First-principles data

According to rev-vdW-DF2, the band of the bend of OH bonded to three Al (the higher in wavenumber of 2 such; 4 modes per cell) at the reacting site before the step O-H* + HfCl4 → O-HfCl3* + HCl on hydroxylated (1-102) surface of α-Al2O3 at OH coverages of 4.1 nm⁻² (terminal) and 4.1 nm⁻² (bridging) (1.2 nm² per periodic cell) (remark: such values missed their lab check in r2SCAN+rVV10) has an intensity-weighted average harmonic wavenumber of 1237 cm^-1. According to rev-vdW-DF2, the band of the rock of NH2 bonded to Si (mixed with the Si-N stretch of NH2 bonded to Si; one mode per cell) at the reacting site after the step N-MoCl4* + NH3 → N-MoCl3(NH2)* + HCl (earlier: MoCl5 binds at N-H and loses Cl as HCl; one surface proton had also moved) on β-Si3N4(0001) (NH2: 6.0 nm⁻², NH: 6.0 nm⁻²) (1.5 nm² per periodic cell) (remark: such values missed their lab check in r2SCAN+rVV10; the product may have lower forms) has a harmonic vibrational wavenumber ν̃ of 867 cm^-1. According to r²SCAN+rVV10, the band of the bend of OH bonded to Hf and Si (mixed with the Si-O stretch of O bonded to Hf and Si; 2 modes per cell) at the reacting site after the step O-HfI3* + NH3 → O-HfI2(NH2)* + HI (earlier: HfI4 binds at O-H and loses I as HI) on (101) surface of α-cristobalite SiO2 with 4.9 Q³ silanols/nm² (1.6 nm² per periodic cell) (remark: such values missed their lab check in r2SCAN+rVV10; the product may have lower forms) has an intensity-weighted average harmonic wavenumber of 1039 cm^-1 and a harmonic vibrational frequency upon H-to-D isotopic substitution of 962 cm^-1. According to rev-vdW-DF2, the band of the antisymmetric Ru-O stretch of O bonded to four Ru (the higher in wavenumber of 2 such; one mode per cell) at the reacting site after the step RuCp2 → Ru(C5H5)* + C5H5* on Ru(0001) with a (2×2) O adlayer at quarter-monolayer coverage in hcp hollows (1.0 nm² per periodic cell) (remark: such values missed their lab check in r2SCAN+rVV10; another conformer than in r2SCAN+rVV10; the product may have lower forms) has a harmonic vibrational wavenumber ν̃ of 505 cm^-1. At the GGA-PBEsol level, the band of the scissor of CH2 bonded to C and Si (one mode per cell) at the reacting site after the step O-H* + Si(nPr)Cl3 → O-Si(nPr)Cl2* + HCl on hydroxyl-terminated monoclinic HfO2(-111) with 2.3 terminal and 2.3 bridged OH per nm² (1.3 nm² per periodic cell) (remark: such values missed their lab check in r2SCAN+rVV10; the product may have lower forms) shows a harmonic vibrational wavenumber ν̃ of 1366 cm^-1. At the r²SCAN+rVV10 level, the band of the skeletal bend at N bonded to two C and Si (the higher in wavenumber of 2 such; one mode per cell) at the reacting site before the step O-H* + O-SiH2(NEt2)* → (O)2SiH2* + HNEt2 (earlier: SiH2(NEt2)2 binds at O-H and loses NEt2 as HNEt2) on a-InGaZnO4 (6.9 OH/nm²) (1.2 nm² per periodic cell) (remark: such values missed their lab check in r2SCAN+rVV10; one small patch, and a learned potential made the glass) shows a harmonic vibrational wavenumber ν̃ of 496 cm^-1 and a harmonic vibrational frequency upon H-to-D isotopic substitution of 445 cm^-1. At the RPBE at r²SCAN's lattice level, a silicon dopant on a lanthanum site paired with a hydrogen interstitial in A-type La2O3 (charge 0, Cs symmetry, local vibrational mode: the highest of 7) shows a harmonic vibrational frequency (70-site supercell, single k-point) of 1066 cm^-1. At the PBEsol at r²SCAN's lattice level, a lithium dopant on a gallium site paired with a manganese dopant on a gallium site in wurtzite GaN in P63mc, hexagonal (charge -1, Cs symmetry, local vibrational mode: the highest of 7, mostly of atoms other than the defect's Li) (remark: may lie within the host's longitudinal optical band) shows an ω_harm of 761 cm^-1.